Simulation summary

Crystal, Space group, Case, Functional, Remark, Result
Rb3Cu5O4, P-1, -, DFT-r2SCAN, -, shear modulus μ 8 GPa; Young modulus 21 GPa
LiSc3S4 (0001), R-3m, -, r2SCAN+rVV10, -, surface energy σ 0.6 J/m²
Ba3LaAlGeO8, P2_1, -, DFT-r2SCAN, -, average volume per atom 16 Å3/atom
Ag6Ge6Sb5AsSe18, P1, -, DFT-r2SCAN, -, net spin moment 0.0 μB per atom
Cs2BeGeTe4 (001), Cc, -, r2SCAN+rVV10, -, surface energy σ 0.2 J/m²
LiAl2NbN4, Pmn21, (110) surface, DFT-r2SCAN, -, surface energy σ 1.6 J/m²
Pd2Ga (100), Pnma, -, DFT-r2SCAN, -, work function Φ 4.4 eV
BiZn(OH)Te2·5H2O, Cm, -, HSE06 with spin-orbit coupling, -, direct–fundamental bandgap difference ΔE_g in HSE06 with SOC 0.13 eV; valley splitting at the valence band maximum (HSE06) 0.000 meV; relative weight of the Rashba component in the HSE06 conduction-band-edge spin texture 99 %
MgAl2Ti3O10 (302), Amm2, -, DFT-r2SCAN, -, surface energy σ 1.1 J/m²
Mn3Fe3Ge2Te2, C2/m, -, DFT-r2SCAN, -, density 7.16 g cm⁻³; signed distance to the hull of all other phases (positive above) 152 meV atom⁻¹; cohesive energy 3.76 eV/atom; Fermi-level density of states 0.42 per eV per atom
Sc3SiTe2, C2/m, -, DFT-r2SCAN, -, formation energy from the elements -1.2 eV/atom
ThGe4S6, P-1, (30-1) surface, r2SCAN+rVV10, perhaps lowered by a distortion, surface energy σ 0.2 J/m²
ThZr2Pd, Cmcm, -, DFT-r2SCAN, -, B_0 90 GPa
PrPd4Te2, P42/mnm, -, isotropic Eliashberg theory in r2SCAN, -, T_c obtained from the isotropic Eliashberg equations with the r²SCAN functional 1.3 K
GdAsO, Amm2, -, DFT-r2SCAN, -, average volume per atom 19 Å3/atom
stannite Cu2HgGeS4, I-42m, -, DFT-r2SCAN, -, formation energy from the elements -0.4 eV/atom
2H-WS2, P63/mmc, "scheme: MBD-FI, parts: layers", HSE06+MBD-FI, -, exfoliation energy at the HSE06+MBD-FI level 18.5 meV/Å²
Cu3Ta7O19, P-1, temperature: 300, r2SCAN+U, -, c-axis lattice thermal conductivity at 300 K from the Boltzmann transport equation with r2SCAN+U 2.73 W m-1 K-1
ordered Cu2Cd0.5Zn0.5SnS4, P-42m, -, DFT-HSE06, -, density 4.61 g cm⁻³; signed distance to the hull of all other phases (positive above) 6 meV atom⁻¹
K5CuO4, P-1, -, DFT-HSE06, -, "a-axis lattice thermal conductivity at 300 K (BTE, HSE06) 1.03 W m-1 K-1; HSE06 phonon thermal conductivity in the b direction at 300 K from Boltzmann transport theory 1.30 W m-1 K-1; component of the lattice thermal conductivity tensor along c at 300 K (DFT-HSE06, BTE) 1.12 W m-1 K-1; Λ_50 at 300 K (phonon BTE, HSE06) 12.3 nm; isotopically pure mean κ_L at 300 K (HSE06, BTE) 1.10 W m-1 K-1; proportion of heat-carrying phonon scattering due to 4-phonon interactions at 300 K (Peierls-Boltzmann equation, HSE06 hybrid functional) 13.8 %"
AgCdTiNbO6, R3, -, DFT-HSE06, without LO-TO splitting, highest optical phonon frequency at Γ 860 cm^-1
InSn4Sb7, P-3m1, -, r2SCAN+rVV10, -, density 6.88 g cm⁻³; signed distance to the hull of all other phases (positive above) 39 meV atom⁻¹; cohesive energy 3.01 eV/atom; Fermi-level density of states 0.42 per eV per atom
Ba2LaAgTi4O12, I4/mmm, -, DFT-HSE06, -, average volume per atom 12 Å3/atom
La2ZnO4, Pnma, -, Boltzmann equation in the hybrid HSE06, -, "coherence (tunnelling) conductivity normalised to total κ_L at 300 K (HSE06 + BTE) 11.52 %; κ_L anisotropy (max/min) at 300 K from the HSE06 phonon BTE 1.66; smallest principal value of the HSE06 BTE lattice thermal conductivity tensor at 300 K 2.62 W m-1 K-1; mean relative phonon linewidth at 300 K (BTE, HSE06) 3.78 %; κ_l,avg (HSE06, T = 300 K) 3.5 W m-1 K-1"